{"compound": "ErAgP2Se6", "space_group": "P-31c", "method": "r2SCAN and r2SCAN+rVV10", "static dielectric constant": 11}
{"compound": "Cs3Er2I9", "space_group": "P63/mmc", "method": "r2SCAN and r2SCAN+rVV10", "static dielectric constant": 8}
{"compound": "ZnSc2Se4", "space_group": "Fd-3m", "method": "r2SCAN", "static dielectric constant": 16}
{"compound": "ZnAl4O7", "space_group": "C2/c, monoclinic", "method": "r2SCAN", "static dielectric constant": 17}